Computed values

Calculations on hafnium-doped wurtzite Al0.75Sc0.25N (12.5% of the cation sites) with 4.17% compensating cation vacancies (stress-free, one quasi-random Al28Sc12Hf6N48 cell, lowest unconstrained path found for polarization reversal in 48 formula units) with LDA (remark: not checked against measurements) yield a switching barrier of 24.0 meV per formula unit.
Calculations on Al0.67Sc0.33N (wurtzite), O content 6.25% of anion sites, compensating cation vacancies 2.08% of cation sites (stress-free, one quasi-random Al31Sc16N45O3 cell, uniform polarization reversal through the layered hexagonal structure) with PBEsol (remark: not checked against measurements) yield a switching barrier of 62.7 meV per formula unit and an energy of the reversed state relative to the start, with the dopants left in place of 8.1 meV per formula unit.
With PBEsol, we obtain for Mg-Ti co-doped wurtzite AlN with 8.33% Mg and 8.33% Ti on the cation sites ((0001) film at -3% biaxial strain, one quasi-random Al40Mg4Ti4N48 cell, uniform polarization reversal through the layered hexagonal structure) (remark: not checked against measurements) a switching barrier of 526.4 meV per formula unit, an energy of the reversed state relative to the start, with the dopants left in place of 5.5 meV per formula unit and a spontaneous polarization (half the charge switched along c) of 143.9 μC/cm².
Calculations on polar orthorhombic (Pca21) ZrO2 with Y on 12.5% of the cation sites and Nb on 12.5% of the cation sites (stress-free, one quasi-random Zr24Y4Nb4O64 cell, uniform polarization reversal through the tetragonal structure) with HSE06 on r2SCAN+rVV10 geometries (remark: not checked against measurements) yield a switching barrier of 21.1 meV per formula unit.
With r2SCAN, we obtain for Al0.67Sc0.33N (wurtzite), Gd content 16.7% of cation sites (stress-free, one quasi-random Al24Sc16Gd8N48 cell, lowest unconstrained path found for polarization reversal in 48 formula units) (remark: not checked against measurements) a switching barrier of 42.6 meV per formula unit.
Calculations on cerium-doped ZrO2 in the polar Pca2_1 phase, Ce on 6.25% of cation sites ((111) film at +2% biaxial strain, one quasi-random Zr30Ce2O64 cell, uniform polarization reversal through the tetragonal structure) with r2SCAN (remark: not checked against measurements; the tetragonal structure is distorted) yield a switching barrier of 20.4 meV per formula unit, an energy of the reversed state relative to the start, with the dopants left in place of -2.5 meV per formula unit and a spontaneous polarization (half the charge switched along c) of 42.2 μC/cm².
With PBEsol, we obtain for Mg-Si co-doped wurtzite GaN with 8.33% Mg and 8.33% Si on the cation sites (stress-free, one quasi-random Ga40Mg4Si4N48 cell, lowest unconstrained path found for polarization reversal in 48 formula units) (remark: not checked against measurements) a switching barrier of 100.1 meV per formula unit.
With PBEsol, we obtain for cerium-doped HfO2 in the polar Pca2_1 phase, Ce on 6.25% of cation sites ((001) film at -1% biaxial strain, one quasi-random Hf30Ce2O64 cell, lowest unconstrained path found for polarization reversal in 32 formula units) (remark: not checked against measurements) a switching barrier of 36.4 meV per formula unit.